Computed values

According to r²SCAN, S_Sc at the CSL interface between Al3Sc(111) and wurtzite AlN(000-1) with N termination of the AlN (energetically preferred site, 1.16 nm² of interface per solute atom, 4:13 surface cells matched at 13.9°, mismatch strain of 3.2% and 3.2% taken up by AlN) (remark: an idealized interface, with no sites tried inside the AlN) has a nearest Al neighbour distance from the S solute of 2.25 Å, a nearest Sc neighbour distance from the S solute of 2.49 Å, a nearest N neighbour distance from the S solute of 2.96 Å, a Bader charge of solute S of -1.58 e and an atomic volume of the S solute (Voronoi) of 20.2 Å^3.